At the r2SCAN meta-GGA level, I at the Se position in pyrite-type PdSe$_2$ (on 1 of 16 sublattice sites) shows a mean density of states in a window of roughly ±0.4 eV centred on E$_F$ of 0.556 states/eV per atom.
At the PBE+D3(BJ) level, TiMo$_2$VTe$_8$ (Pm, monoclinic) shows a mean density of states in a window of roughly ±0.4 eV centred on E$_F$ of 0.515 states/eV per atom.
According to DFT (PBE), substitutional Sc in Li (P$\bar{3}$m1, trigonal) (on 1 of 72 sublattice sites) has a mean density of states in a window of roughly ±0.4 eV centred on E$_F$ of 0.503 states/eV per atom.
At the r2SCAN meta-GGA level, Se at the Br position in Ti$_2$PBr (P$\bar{6}$m2, hexagonal) (+2% biaxial strain in the (0001) plane (indexed on the ordered cell), 25% Se doping) shows a mean density of states in a window of roughly ±0.4 eV centred on E$_F$ of 0.832 states/eV per atom.
At the DFT (PBE) level, Ca$_2$Pb$_3$Sn$_3$ (P$\bar{4}$m2, tetragonal) shows a mean density of states in a window of roughly ±0.4 eV centred on E$_F$ of 0.459 states/eV per atom.
At the DFT (PBEsol) level, ordered PdTe$_{1.75}$S$_{0.25}$ (R3, rhombohedral) shows a mean density of states in a window of roughly ±0.4 eV centred on E$_F$ of 0.579 states/eV per atom.
According to DFT (PBE), Sn substituting for As in PdAs2 (Pa-3) (1 in 16) has a mean density of states in a window of roughly ±0.4 eV centred on E$_F$ of 0.335 states/eV per atom.
At the PW91 level, a neutral native N interstitial in TiNb$_2$CN$_2$ (I4mm, tetragonal) (supercell of 30 atoms) shows a mean density of states in a window of roughly ±0.4 eV centred on E$_F$ of 0.394 states/eV per atom.
According to r2SCAN meta-GGA, Zr at the Nb position in TaNbRu$_5$Co (Immm, orthorhombic) (on 1 of 4 sublattice sites) has a mean density of states in a window of roughly ±0.4 eV centred on E$_F$ of 1.089 states/eV per atom.
At the revTPSS level, ordered WGe$_{0.5}$Si$_{1.5}$ (Fdd2, orthorhombic) shows a mean density of states in a window of roughly ±0.4 eV centred on E$_F$ of 0.151 states/eV per atom.
At the LAK level, neutral Li at an interstitial site in rock-salt YSb (supercell of 32 atoms) shows a mean density of states in a window of roughly ±0.4 eV centred on E$_F$ of 0.145 states/eV per atom.
According to r2SCAN meta-GGA, Sb at the As position in rock-salt YAs (on 1 of 16 sublattice sites) has a mean density of states in a window of roughly ±0.4 eV centred on E$_F$ of 0.080 states/eV per atom.
According to DFT (PBE), neutral Ag on the Cd site in B2 AgCd (supercell of 32 atoms) has a mean density of states in a window of roughly ±0.4 eV centred on E$_F$ of 0.246 states/eV per atom.
At the TPSS level, a neutral vacant Te site in ordered YTe$_{0.5}$Se$_{0.5}$ (R$\bar{3}$m, rhombohedral) (supercell of 28 atoms) shows a mean density of states in a window of roughly ±0.4 eV centred on E$_F$ of 0.471 states/eV per atom.
According to DFT-LDA, substitutional P in Ge-I (on 1 of 32 sublattice sites) has a mean density of states in a window of roughly ±0.4 eV centred on E$_F$ of 0.197 states/eV per atom.
At the DFT-LDA level, S at the N position in VN (P6$_3$/mmc, hexagonal) (25% S substitution) shows a mean density of states in a window of roughly ±0.4 eV centred on E$_F$ of 0.643 states/eV per atom.